{"formula": "Mo6IrPt", "sg": "Pm-3", "xc": "HSE", "D(E) averaged from about 0.4 eV below to about 0.4 eV above EF [states/eV per atom]": 0.800}
{"formula": "HfCuGa5", "sg": "P4/mmm", "xc": "r²SCAN+rVV10", "ΔEf [eV per atom]": -0.21}
{"formula": "Ca3Ru2Au", "sg": "P4/mmm", "xc": "GGA-PBEsol", "remark": "doubtful", "total magnetic moment per atom [μB per atom]": 0.34}
{"formula": "HgCd2S3", "sg": "I-4m2", "xc": "LDA", "atomic volume [Å3/atom]": 24.1}
{"formula": "Sb2Te2SeS", "sg": "P-1", "xc": "LDA", "atomic volume [Å3/atom]": 27.6}
{"formula": "SnGe", "sg": "Pmna", "case": "-1% uniaxial strain along [010]", "xc": "GGA-PBEsol", "minimum optical phonon frequency ω_min at the Γ point (imaginary modes negative) [cm-1]": 32.77}
{"formula": "NbIr3", "sg": "Pm-3m", "case": "+3% uniaxial strain along [110], other dimensions held", "xc": "r²SCAN", "minimum optical phonon frequency ω_min at the Γ point (imaginary modes negative) [cm-1]": 109.5}
{"formula": "In3Sn2", "sg": "P-3m1", "xc": "r²SCAN+SOC", "atomic volume [Å3/atom]": 29.0}